Simulation summary

Sb2SeS2 (R-3m) by r2SCAN+rVV10 → elastic stiffness C11 93.8 GPa, elastic stiffness C12 31.8 GPa, elastic stiffness C13 18.5 GPa, elastic stiffness C33 37.3 GPa, elastic stiffness C44 18.1 GPa, elastic stiffness C14 -8.3 GPa
Y(SO$_4$)(OH) (P2$_1$/c) by DFT (r2SCAN) → elastic stiffness C46 -7.2 GPa
CsK$_2$AuO$_2$ (Pnma) by DFT (r2SCAN) → elastic stiffness C44 7.0 GPa, elastic stiffness C55 12.4 GPa, elastic stiffness C66 11.2 GPa
EuCu$_2$Sn$_2$ (C2/m) by DFT (r2SCAN) → elastic stiffness C46 8.7 GPa
Ba3V4O13 (C2/c) by DFT (r2SCAN) → elastic stiffness C11 99.5 GPa, elastic stiffness C12 39.0 GPa, elastic stiffness C13 38.7 GPa, elastic stiffness C22 65.5 GPa, elastic stiffness C23 35.5 GPa, elastic stiffness C33 56.4 GPa
CaInF5 (C2/c) by DFT (r2SCAN) → elastic stiffness C46 -7.1 GPa
Ni$_{20}$Sn$_3$B$_6$ (Fm$\bar{3}$m) by DFT (r2SCAN) → elastic stiffness C11 329 GPa, elastic stiffness C12 181 GPa, elastic stiffness C44 87.5 GPa
Ca$_2$MnPd$_4$Ge$_3$ (P$\bar{4}$m2) by DFT (r2SCAN) → elastic stiffness C11 125 GPa, elastic stiffness C12 65.8 GPa, elastic stiffness C13 95.6 GPa, elastic stiffness C33 136 GPa, elastic stiffness C44 35.3 GPa, elastic stiffness C66 23.9 GPa
Cu$_3$GaS$_4$ (I$\bar{4}$2m) by DFT (r2SCAN) → elastic stiffness C11 105 GPa, elastic stiffness C12 81.1 GPa, elastic stiffness C13 76.8 GPa, elastic stiffness C33 115 GPa, elastic stiffness C44 39.4 GPa, elastic stiffness C66 40.1 GPa
BaAg5Se4 (Immm) by r2SCAN+rVV10 → elastic stiffness C44 8.7 GPa, elastic stiffness C55 10.7 GPa, elastic stiffness C66 22.0 GPa
ordered K$_{0.875}$Li$_{0.125}$Si (Pa$\bar{3}$) by DFT (r2SCAN) → elastic stiffness C11 32.0 GPa, elastic stiffness C12 12.9 GPa, elastic stiffness C44 10.5 GPa
MnCoB (Pnma) by DFT (r2SCAN) → elastic stiffness C11 333 GPa, elastic stiffness C12 163 GPa, elastic stiffness C13 97.0 GPa, elastic stiffness C22 281 GPa, elastic stiffness C23 146 GPa, elastic stiffness C33 390 GPa
Sr2NiPt2 (Immm) by DFT (r2SCAN) → elastic stiffness C44 24.4 GPa, elastic stiffness C55 20.6 GPa, elastic stiffness C66 51.4 GPa
ordered Mg$_{0.5}$Zn$_{0.5}$Te (Pmc2$_1$) by r2SCAN+rVV10 → elastic stiffness C11 68.8 GPa, elastic stiffness C12 33.9 GPa, elastic stiffness C13 26.9 GPa, elastic stiffness C22 69.8 GPa, elastic stiffness C23 29.7 GPa, elastic stiffness C33 80.2 GPa
La2RuZn (P21/m) by DFT (r2SCAN) (remark: elastically unstable) → elastic stiffness C44 -3.1 GPa, elastic stiffness C55 12.8 GPa, elastic stiffness C66 5.6 GPa, elastic stiffness C15 4.0 GPa, elastic stiffness C25 -0.4 GPa, elastic stiffness C35 1.8 GPa
Gd3Mn2C6 (P63/m) by DFT (r2SCAN) → elastic stiffness C11 237 GPa, elastic stiffness C12 114 GPa, elastic stiffness C13 52.4 GPa, elastic stiffness C33 276 GPa, elastic stiffness C44 47.5 GPa